Calculated properties

With r2SCAN+rVV10, we obtain for GeIr2Lu2 (space group Immm, No. 71) a formation energy of -0.9 eV per atom. Calculations on Li5P (space group P6/mmm, No. 191) with r²SCAN yield a net magnetic moment of 0.0 μB per atom. Calculations on Ag2Cs3LiTe3 (space group P3m1, No. 156) with DD-RSH-CAM with spin-orbit coupling yield a calculated band gap of 2.0 eV. Calculations on LaHI2 (space group P63/mmc) with r2SCAN, of the electrons alone yield a refractive index of 2.184 and a birefringence of 0.202. With a learned potential, which relaxed it where DFT didn't, we obtain for NaSiON (space group Pnma) a volume, as a learned potential alone relaxes it of 11.27 Å³ per atom, a formation energy, as a learned potential alone relaxes it of -1.872 eV per atom and an energy above rivals, as a learned potential alone relaxes it of 89 meV per atom. Calculations on ILa2Os2 (space group P63/mmc, No. 194) with r2SCAN+rVV10 yield a net magnetic moment of 0.0 μB per atom. Calculations on In4O4Si (space group I41/a, No. 88) with G0W0 with spin-orbit coupling yield a calculated band gap of 1.0 eV. Calculations on TeF5 (space group P1) with r2SCAN+D4 yield a net magnetic moment of 0.0 μB per atom. With HSE06, we obtain for Ba2O6TaTl (space group Fm-3m, No. 225) a calculated least direct gap of 4.31 eV, a density of 8.45 g/cm³ and an energy above competing phases of -34 meV/atom. With G0W0 with spin-orbit coupling, we obtain for GeO5PbTi (space group P1, No. 1) a calculated band gap of 4.1 eV. With r²SCAN, we obtain for AuBaGaH4 (space group P63mc, No. 186) a formation energy of -0.3 eV per atom. With HSE06, we obtain for BaF6Ra2 (space group P-3m1, No. 164) a calculated band gap of 8.1 eV.